DFT results

Within PBEsol+DMFT, MgVCl₆ (magnesium vanadium chloride) (space group R-3) is found to have a largest lasting magnetic moment of any d shell in the paramagnetic regime of 1.063 μ_B and a maximum instantaneous local moment of a d shell of 1.690 μ_B.

BaNbAuAs₂ (barium niobium gold arsenide) (space group I-4m2) was studied in PBEsol+DMFT, where its largest lasting magnetic moment of any d shell in the paramagnetic regime equals 0.432 μ_B, its maximum instantaneous local moment of a d shell equals 1.815 μ_B and its quasiparticle mass renormalization equals 1.226.

Within PBEsol+DMFT, NbS (space group P-6m2) is found to have a largest lasting magnetic moment of any d shell in the paramagnetic regime of 0.110 μ_B, a maximum instantaneous local moment of a d shell of 1.713 μ_B and a quasiparticle mass renormalization of 1.114.

perovskite YRuO₃ was studied in PBEsol+DMFT, where its largest lasting magnetic moment of any d shell in the paramagnetic regime equals 0.782 μ_B, its maximum instantaneous local moment of a d shell equals 1.413 μ_B and its quasiparticle mass renormalization equals 3.037.

AuCoPd₂As₂ (gold cobalt palladium arsenide) (space group P-4m2) was studied in PBEsol+DMFT, where its largest lasting magnetic moment of any d shell in the paramagnetic regime equals 0.602 μ_B, its maximum instantaneous local moment of a d shell equals 1.546 μ_B and its quasiparticle mass renormalization equals 1.508.

Ba₂SrMn₂O₈ (barium strontium manganese oxide) (space group R-3m) (+0.75% isotropic strain within the (0001) plane) was studied in PBEsol+DMFT, where its largest lasting magnetic moment of any d shell in the paramagnetic regime equals 1.813 μ_B and its maximum instantaneous local moment of a d shell equals 2.296 μ_B.

Within PBEsol+DMFT, ilmenite-type sodium niobate is found to have a largest lasting magnetic moment of any d shell in the paramagnetic regime of 0.014 μ_B and a maximum instantaneous local moment of a d shell of 1.363 μ_B.

TiAu4 (space group I4/m) (-1.5% uniaxial strain along [100]) was studied in PBEsol+DMFT, where its largest lasting magnetic moment of any d shell in the paramagnetic regime equals 0.363 μ_B, its maximum instantaneous local moment of a d shell equals 1.688 μ_B and its quasiparticle mass renormalization equals 1.298.